Simulation summary

TaF4 in No. 139, biaxial ε_∥ = -3%, (001) plane by r²SCAN+D3(BJ) (remark: doubtful; without LO-TO splitting) => highest Γ-point phonon frequency 643 1/cm
La2Rh in No. 164 by PET-OMat-S (machine-learned potential) (remark: without LO-TO splitting) => highest Γ-point phonon frequency 132 1/cm
SrMoSe4 in No. 88 by LDA+U (remark: without LO-TO splitting) => highest Γ-point phonon frequency 352 1/cm
SrBi2O4 in No. 12, biaxial ε_∥ = -0.75%, (100) plane by PET-OMAD-S+D3(BJ) (machine-learned potential) (remark: without LO-TO splitting) => highest Γ-point phonon frequency 649 1/cm
Cu3Sn4 in No. 12, [100], [010] shear strain component = +2.25% by PBEsol (remark: without LO-TO splitting) => highest Γ-point phonon frequency 188 1/cm
W2MoSnC4 in No. 156 by HSE06 (remark: without LO-TO splitting) => highest Γ-point phonon frequency 753 1/cm
Cd2PbZnSTe3 in Amm2 by PET-OMat-S (machine-learned potential) (remark: without LO-TO splitting) => highest Γ-point phonon frequency 182 1/cm
MgCd2Zn2O5 in R3m, +2% biaxial strain in the (10-10) plane by HSE06 (remark: without LO-TO splitting) => highest Γ-point phonon frequency 616 1/cm